Ti$_{2}$LaBaS$_{5}$ (P4/mmm) / DFT (PBEsol) / lowest zone-center optical phonon frequency (negative if imaginary) 51.87 1/cm
CuSc$_{2}$Ge$_{3}$ (P-6m2) / PET-OMAD-S (machine-learned potential) / lowest zone-center optical phonon frequency (negative if imaginary) -51.60 1/cm
NbTlAg$_{2}$O$_{4}$ (I-42m) / DFT (PBEsol) / lowest zone-center optical phonon frequency (negative if imaginary) -35.87 1/cm / mean clamped-ion dielectric constant 5.746 / directionally averaged long-wavelength refractive index 2.397 / refractive index difference n$_{e}$ − n$_{o}$ -0.064
AlLaO (P4/nmm) / MACE-MPA-0 (machine-learned potential) / lowest zone-center optical phonon frequency (negative if imaginary) -37.56 1/cm
Zn$_{3}$Hg$_{2}$Se$_{4}$Te (Imm2) / Stillinger-Weber (force field) / lowest zone-center optical phonon frequency (negative if imaginary) 39.93 1/cm
CuCoTi (I4mm) / MACE-MPA-0 (machine-learned potential) / lowest zone-center optical phonon frequency (negative if imaginary) 165.8 1/cm
L12 YPt3 (Pm-3m) / rev-vdW-DF2 / lowest zone-center optical phonon frequency (negative if imaginary) 119.7 1/cm
Ni$_{4}$IrW (F-43m) / MACE-MPA-0 (machine-learned potential) / lowest zone-center optical phonon frequency (negative if imaginary) 72.03 1/cm
Al$_{2}$CuTi (P4/mmm) / DFT (PBEsol) / lowest zone-center optical phonon frequency (negative if imaginary) 155.8 1/cm
rhombohedral S (R-3), under 1 GPa / rev-vdW-DF2 / lowest zone-center optical phonon frequency (negative if imaginary) 111.7 1/cm
La2NiCuGe4 (Amm2) / SevenNet-0 (machine-learned potential) / lowest zone-center optical phonon frequency (negative if imaginary) 47.75 1/cm
TaLu$_{2}$N$_{3}$O (Immm) / MACE-MPA-0 (machine-learned potential) / lowest zone-center optical phonon frequency (negative if imaginary) -217.7 1/cm